First-principles data

aluminum arsenide AlAs, substitutional Ge impurity at the Al site (Ge_Al), net charge +1 per defect, number density 1 x 10^20/cm^3, scattering by free charge carriers excluded | HSE06 (partly with r2SCAN force constants) + T-matrix and Boltzmann transport (remark: the same calculation in r2SCAN missed its lab check on dopants that give free carriers; the defect's scattering is probably a little low) | phonon heat conductivity at a temperature of 200 K 88.6 W/m-K | phonon heat conductivity at a temperature of 400 K 47.2 W/m-K | phonon heat conductivity at a temperature of 600 K 31.7 W/m-K
indium arsenide InAs, vacant As lattice site, net charge +3 per defect, number density 1 x 10^20/cm^3, scattering by free charge carriers excluded | PBEsol (partly with r2SCAN force constants) + T-matrix and Boltzmann transport (remark: the same calculation in r2SCAN missed its lab check on dopants that give free carriers; the defect's scattering is probably a little low; the host's gap nearly or wholly closes in this functional; a lower structure may have been missed; this charge state may not be the stable one) | phonon heat conductivity at a temperature of 200 K 9.70 W/m-K | phonon heat conductivity at a temperature of 400 K 5.90 W/m-K | phonon heat conductivity at a temperature of 600 K 4.28 W/m-K